BaSrAg2Zn2 in P-3m1 | WC | formation enthalpy: -0.23 eV/atom
In3BP3As in R3m | SOGGA | formation enthalpy: 0.12 eV/atom
Mg2CdZn3O6 in P3m1 | PBEsol | formation enthalpy: -1.76 eV/atom
Ge3PbC4 in Pm | optB88-vdW | formation enthalpy: 0.89 eV/atom